With r2SCAN+D4, we obtain for anticotunnite lithia (+0.5% [010] uniaxial strain) an energy relative to the unstrained cell of 0.097 meV/atom and a uniaxial stress, positive in tension of 0.821 GPa.

Calculations on K2RhO2F in P-3m1 with SOGGA11 yield a bulk modulus of 59 GPa.

With LAK, we obtain for Pb4CGe3 in P-4m2 ((001) biaxial strain, ε = +3%) a density of states within about 0.2 eV of the Fermi level of 0.236 states/eV per atom.

Calculations on CsAg2F3 in Immm with PET-MAD-S 1.6 (machine-learned potential) yield a volume of 19.0 Å³ per atom.

With r2SCAN meta-GGA, we obtain for Pt2Ag3Au3 in Fmmm a density of states within about 0.4 eV of the Fermi level of 0.331 states/eV per atom and a highest zone-centre vibration of the computed cell of 178.8 cm⁻¹.

With MS2, we obtain for Ga2AlN3 in I-4m2 ((110) biaxial strain, ε = -1.5%) an energy relative to the unstrained cell of 4.738 meV/atom and a mean in-plane stress, positive in tension of -4.202 GPa.

With r2SCAN meta-GGA, we obtain for SrCu2O2 in I4_1/amd (remark: without LO-TO splitting) a top optical phonon of 609 cm⁻¹.

With DFT (PBEsol), we obtain for Ta2NbMn3Co3Ga3 in Imm2 a density of states within about 0.4 eV of the Fermi level of 0.533 states/eV per atom, a shear modulus (Hill average) of 114.0 GPa, a Young's modulus (Hill average) of 293.9 GPa, a highest zone-centre vibration of the computed cell of 292.0 cm⁻¹, an energy of mixing from TaMnCoGa and NbMnCoGa in the F-43m structure of -0.223 meV/atom and a Poisson's ratio (Hill average) of 0.289.